Calculated properties

## InRh2NiC (space group P4/mmm), on the lattice of MgRh2NiC
r2SCAN results
mean nearest-neighbour distance: 2.114 Å
average distance from the In site to its 12 nearest neighbors: 2.795 Å

## vanadium monoboride (space group Pnma), on the lattice of MnB
r2SCAN results
mean nearest-neighbour distance: 1.967 Å
average distance from the V site to its 7 nearest neighbors: 2.182 Å

## HgW<sub>8</sub> (space group I4/mmm), +3.6% uniaxial strain along [001], other dimensions held
r2SCAN results
mean nearest-neighbour distance: 2.734 Å
minimum first-shell distance around W: 2.641 Å
maximum first-shell bond length around tungsten: 3.354 Å

## TiPdAl (space group P63/mmc), +2% biaxial strain in the (0001) plane, other dimensions held
r2SCAN results
mean nearest-neighbour distance: 2.634 Å
minimum first-shell distance around Pd: 2.623 Å
maximum first-shell bond length around palladium: 2.940 Å

## IrZrSb (space group F-43m), on the lattice of ZrIrBi
r2SCAN results
mean nearest-neighbour distance: 2.792 Å
average distance from the Sb site to its 4 nearest neighbors: 2.792 Å

## InBa<sub>2</sub>Si<sub>3</sub> (space group Cm), on the lattice of Ba2InGa3
PBEsol results
mean nearest-neighbour distance: 2.816 Å
average distance from the Si site to its 4 nearest neighbors: 2.857 Å

## Au<sub>2</sub>MgCaSi (space group I-4m2), on the lattice of CaMgAu2Al
r2SCAN results
mean nearest-neighbour distance: 2.766 Å
average distance from the Si site to its 8 nearest neighbors: 2.813 Å

## Cu<sub>2</sub>IrHf (space group P4/mmm), on the lattice of HfIrRh2
r2SCAN results
mean nearest-neighbour distance: 2.775 Å
average distance from the Cu site to its 12 nearest neighbors: 2.775 Å